r2SCAN gives Ti3Ir2Sn3 in P-62m an ε2 at 0.5 eV excluding the intraband (Drude) term of 51, an ε2 at 0.75 eV excluding the intraband (Drude) term of 46, an ε2 at 1 eV excluding the intraband (Drude) term of 31, an ε2 at 1.25 eV excluding the intraband (Drude) term of 30, an ε2 at 1.5 eV excluding the intraband (Drude) term of 31 and an ε2 at 2 eV excluding the intraband (Drude) term of 30.

r²SCAN+U gives SrAmVO4 in I4mm an ε2 at 0.5 eV excluding the intraband (Drude) term of 29, an ε2 at 0.75 eV excluding the intraband (Drude) term of 9.0, an ε2 at 1 eV excluding the intraband (Drude) term of 6.5, an ε2 at 1.25 eV excluding the intraband (Drude) term of 2.7, an ε2 at 1.5 eV excluding the intraband (Drude) term of 1.1 and an ε2 at 2 eV excluding the intraband (Drude) term of 0.20.

r2SCAN predicts that Zr2Ni2Cu in P4/mbm has an ε2 at 3 eV excluding the intraband (Drude) term of 17 and an ε2 at 5 eV excluding the intraband (Drude) term of 8.2.

r²SCAN+U gives quadruple perovskite TmCu3Mn4O12 in Im-3 an ε2 at 3 eV excluding the intraband (Drude) term of 6.0 and an ε2 at 5 eV excluding the intraband (Drude) term of 6.3.